Sr3Ir2Ga4 [C2/m] by r²SCAN → position of the reflectivity dip 700 nm, dip reflectance 49 %
Mg2Rh2P [P4/mbm] by r²SCAN → position of the reflectivity dip 460 nm, dip reflectance 43 %
YPt4In6 [I-42m] by r²SCAN → position of the reflectivity dip 700 nm, dip reflectance 43 %
BaAuZn2Sn [I4mm] by r²SCAN → position of the reflectivity dip 480 nm, dip reflectance 54 %
Y5TaRu6 [Immm] by r²SCAN → position of the reflectivity dip 450 nm, dip reflectance 39 %
Y2BiWO8 [Cmmm] by r²SCAN → position of the reflectivity dip 410 nm, dip reflectance 14 %
ScRh2Ga [Fm-3m] by r²SCAN → position of the reflectivity dip 500 nm, dip reflectance 34 %
Y6TeSe5 [C2/m] by r²SCAN+rVV10 → position of the reflectivity dip 400 nm, dip reflectance 8 %
LaScSe2 [R3m] by r²SCAN → position of the reflectivity dip 450 nm, dip reflectance 14 %
B6C [R-3m] by r²SCAN → position of the reflectivity dip 650 nm, dip reflectance 30 %
PdZr2Se6 [C2/m] by r²SCAN+rVV10 → position of the reflectivity dip 700 nm, dip reflectance 31 %
HfTiAsP [P-6m2] by r²SCAN → position of the reflectivity dip 410 nm, dip reflectance 42 %
Zr2Ru5ZnB2 [P4/mbm] by r²SCAN → position of the reflectivity dip 550 nm, dip reflectance 46 %
BaRh2Si2 [I4/mmm] by r²SCAN → position of the reflectivity dip 420 nm, dip reflectance 37 %
Y4SbAsSe2 [P2/m] by r²SCAN+rVV10 → position of the reflectivity dip 740 nm, dip reflectance 12 %
Mo2GeB [P63/mmc] by r²SCAN → position of the reflectivity dip 510 nm, dip reflectance 41 %
ZrIr3B4 [P63/m] by r²SCAN → position of the reflectivity dip 460 nm, dip reflectance 45 %
Y2CoZn [P4/mmm] by r²SCAN → position of the reflectivity dip 520 nm, dip reflectance 41 %
CsPtSn2 [Cmcm] by r²SCAN → position of the reflectivity dip 450 nm, dip reflectance 33 %
Mg3CuIn [C2/m] by r²SCAN → position of the reflectivity dip 720 nm, dip reflectance 63 %
Ca3Mg3In2Ga [P-62m] by r²SCAN → position of the reflectivity dip 560 nm, dip reflectance 59 %
YPt6In [P4/mmm] by r²SCAN → position of the reflectivity dip 740 nm, dip reflectance 53 %
ZnGa12Al6 [R-3] by r²SCAN → position of the reflectivity dip 420 nm, dip reflectance 76 %
MgIr6P4 [P-6m2] by r²SCAN → position of the reflectivity dip 700 nm, dip reflectance 41 %
TiPd2Ag [P4/mmm] by r²SCAN → position of the reflectivity dip 480 nm, dip reflectance 48 %
Sr2Ag6Al3 [R-3c] by r²SCAN → position of the reflectivity dip 450 nm, dip reflectance 51 %
Sc4AgAu5 [P4/mmm] by r²SCAN → position of the reflectivity dip 460 nm, dip reflectance 34 %
BaScMgPt2 [I-4m2] by r²SCAN → position of the reflectivity dip 500 nm, dip reflectance 32 %
MgZrBi2 [P4/mmm] by r²SCAN+rVV10 → position of the reflectivity dip 560 nm, dip reflectance 52 %
HfTiC [P3m1] by r²SCAN → position of the reflectivity dip 560 nm, dip reflectance 32 %
Ca4Ga3Si [Pmm2] by r²SCAN → position of the reflectivity dip 440 nm, dip reflectance 39 %
CaSnS2F [P4/nmm] by r²SCAN+rVV10 → position of the reflectivity dip 480 nm, dip reflectance 12 %